Ta4TiN5 (space group R-3m), (01-15)-oriented surface / DFT-r2SCAN / surface energy: 2.82 J/m2
Ir2FeMg (space group P4/mmm) / DFT-r2SCAN / volume: 14.1 Å³/atom
SnAlNaP2 (space group R3m), (11-20)-oriented surface / r2SCAN+rVV10 / surface energy: 0.91 J/m2
Hf8N (space group P-3m1) / DFT-r2SCAN / density: 13.13 g/cm³ / energy above competing phases: -2 meV/atom / cohesive energy: 6.66 eV/atom / states at Fermi level: 0.54 per eV per atom
Rh48CsTe8 (space group P-42m) / r2SCAN+rVV10 / formation energy: -0.09 eV/atom
GaCsSe2 (space group C2/c) / the study of doping limits (r2SCAN, against HSE06's band edges) / p-type doping limit above the valence-band top: -0.13 eV
SrCaO3 (space group P4/nmm) / DFT-r2SCAN / magnetic moment: 0.00 μB/atom
cubic Y2O3 (space group Ia-3) / DFT-r2SCAN / calculated least direct gap: 4.70 eV [experiment: band gap = 5.5 eV]